| compound | symmetry | method | remark | relative energy vs. the Cm ordering with 0% heteroatomic pairs [meV/atom] |
|---|---|---|---|---|
| Ge5SSe2Te2 | P1 | hybrid DFT (HSE06) | doubtful: it includes the strain energy of another functional's geometry | -13.21 |